Compound, System, Theory, Remark, Result
gaseous W(NH2)2, name: diamidotungsten, ωB97M-V//ωB97X-D3(BJ), -, "W 6s AO contribution to the excess-electron MO (optimized anion) 61 %; W 5d AO contribution to the excess-electron MO (optimized anion) 27 %; proportion of the added electron's orbital lying outside the occupied shells of the free atoms at the optimized anion geometry 9 %; r_rms (added-electron orbital, anion at its optimized geometry) 2.4 Å"
gaseous W(PF3), name: (trifluorophosphine)tungsten, ωB97M-V//ωB97X-D3(BJ), a ground state's spin is unsure, "W 6s AO contribution to the excess-electron MO (optimized anion) 52 %; W 5d AO contribution to the excess-electron MO (optimized anion) 32 %; P 3p AO contribution to the excess-electron MO (optimized anion) 4 %; proportion of the added electron's orbital lying outside the occupied shells of the free atoms at the optimized anion geometry 7 %; r_rms (added-electron orbital, anion at its optimized geometry) 2.0 Å"